First-principles data

Compound	Symmetry	Case	Theory	Remark	²⁵Mg quadrupolar coupling constant C<sub>Q</sub> [MHz]	Voronoi atomic spin population ρ [electrons]
MgO	-	lithium–vacancy complex (Li<sub>Mg</sub>–V<sub>O</sub>), charge 0, spin 1/2, about C4v symmetry, nucleus: Mg with 5 O at 2.03 to 2.09 Å, with the most spin	r2SCAN on HSE06 geometries	-	4.74	0.151
polar orthorhombic HfO<sub>2</sub>	Pca2<sub>1</sub>, #29	magnesium–vacancy complex (Mg<sub>Hf</sub>–V<sub>O</sub>), charge +1, spin 1/2, on the O site with 3 Hf at a mean 2.10 Å, about C1 symmetry, nucleus: Mg with 6 O at 2.05 to 2.27 Å, part of the defect, 2.24 Å from the atom with the most spin	DD-PBE0 on HSE06 geometries	this charge is never the stable one; the electron may be partly the host's own	-9.24	-0.003